First-principles data

Within r2SCAN+rVV10, the reaction N2H4(g) + CH3* → N2H3* + CH4(g) (exchange with a surface group; the molecule's H atom bonds to the surface group's C atom, and the rest of the molecule stays on the surface) at a surface Ga atom on GaN(0001) surface with spectator H adatoms away from the reaction site (3/4 ML H, with an H-terminated Ga neighbour, 1.05 nm² supercell) is found to have a R(H-C) in the transition-state geometry, new bond of 1.39 Å, a R(N-H) in the transition-state geometry, bond broken of 1.40 Å, a R(Ga-C) in the transition-state geometry, bond broken of 2.21 Å and a lower bound on the imaginary mode frequency at the first-order saddle point of 1341 cm-1.
The reaction O-GaMe2* + H2O → O-GaMe(OH)* + CH4 (co-reactant's ligand exchange; following O-H* + GaMe3 → O-GaMe2* + CH4; the grafted Ga is bonded to one O and one OH of the surface) on hydroxylated α-Al₂O₃(0001) surface bearing 15.3 bridging OH per nm² (1.37 nm² supercell) was studied in r2SCAN+rVV10, where its saddle-point distance R(H···C) of the bond formed in the reaction equals 1.44 Å, its saddle-point distance R(Ga···O) of the bond formed in the reaction equals 2.00 Å, its saddle-point distance R(O···H) of the bond broken in the reaction equals 1.24 Å, its saddle-point distance R(Ga···C) of the bond broken in the reaction equals 2.27 Å and its saddle-point imaginary-mode frequency (lower bound) equals 1305 cm-1.
Within r2SCAN+rVV10, the reaction O-ZnEt* + H2O → O-Zn(OH)* + C2H6 (co-reactant's ligand exchange; following O-H* + ZnEt2 → O-ZnEt* + C2H6; the grafted Zn is bonded to one O and one OH of the surface) on hydroxylated rutile-SnO₂(110) carrying 4.7 terminal OH nm⁻² and 4.7 bridging OH nm⁻² (1.29 nm² surface cell) (remark: sensitive to the slab's thickness) is found to have a R(H-C) in the transition-state geometry, new bond of 1.44 Å, a R(Zn-O) in the transition-state geometry, new bond of 2.12 Å, a R(O-H) in the transition-state geometry, bond broken of 1.24 Å, a R(Zn-C) in the transition-state geometry, bond broken of 2.12 Å and a lower bound on the imaginary mode frequency at the first-order saddle point of 1381 cm-1.